With r²SCAN+rVV10, we obtain for the removal of one surface atom as W(g) on initially bare W(110), after adsorbing 14.2 N per nm² (0.85 nm² cell) (remark: not checked against measurements; a rebuilt layer, which a real surface needn't reach; an upper bound) a ΔE_removal at the most favorable site found, with any ligands drawn from the surface of 9.28 eV.
With r²SCAN+rVV10, we obtain for the removal of one surface atom as GeF(g) on Ge(100)-(2×1), with one Cl on each dimer atom, after replacing 0.8 Cl per nm² by F (1.28 nm² cell) (remark: not checked against measurements; an upper bound) a ΔE_removal at the most favorable site found, with any ligands drawn from the surface of 4.63 eV.